Calculated properties

Boltzmann equation in r2SCAN run on Ba2HfO4 (space group I4/mmm) finished: off-diagonal fraction κ_OD/κ_L at 300 K (BTE, r2SCAN) = 6.35 %, r2SCAN anisotropy ratio (max/min) of the lattice thermal conductivity κ_L at 300 K = 1.41, lowest directional κ_L at 300 K (r2SCAN) = 3.56 W/m·K, mean relative phonon linewidth at 300 K (r2SCAN) = 3.1 %, average lattice thermal conductivity at 300 K from the Boltzmann transport equation with r2SCAN = 4.52 W/m·K
r²SCAN run on CrCuTe2 (space group R3m) finished: average volume per atom = 24 Å3/atom
r²SCAN run on LiGaSe2 (space group Pna21), (110) surface finished: surface energy γ = 0.5 J m⁻²
HSE run on AgCa2F8La (space group I4/mmm), temperature: 300 finished: largest principal value of the lattice thermal conductivity tensor at 300 K (HSE06, phonon BTE) = 2.16 W/m·K, mean lattice contribution to the thermal conductivity at 300 K with all elements monoisotopic (Boltzmann equation, HSE06) = 2.15 W/m·K, four-phonon scattering fraction for heat-carrying phonons at 300 K (BTE, HSE06) = 13.0 %, phonon MFP at 50% of cumulative κ_L at 300 K from the HSE06 Boltzmann transport equation = 13.2 nm, lattice contribution to the a-axis thermal conductivity at 300 K (HSE06 + BTE) = 2.16 W/m·K, phononic thermal conductivity κ_ph parallel to the crystallographic b axis at 300 K from the BTE at the HSE06 level = 2.16 W/m·K
r2SCAN, from the optical spectrum run on IrSc3Zn2 (space group Cmmm) finished: plasma frequency of the Drude term = 3.99 eV
r2SCAN+rVV10 run on Ca3Au2Bi (space group P-3m1), (01-12) surface finished: work function φ = 3.1 eV
r²SCAN run on ThOs2Si2 (space group I4/mmm) finished: ratio of the two largest principal plasma energies (smaller/larger) = 0.67, solar-weighted absorptance of a planar surface = 52 %, T_vis (daylight, 10 nm thick film) = 34 %, −Re(ε)/Im(ε) at a wavelength of 633 nm = 0.00, 633 nm reflectivity = 37 %, absolute reflectance anisotropy between polarizations at 633 nm = 1 points
r2SCAN+rVV10 run on chalcopyrite As2MgSn(001) slab (space group I-42d) finished: surface energy γ = 0.9 J m⁻²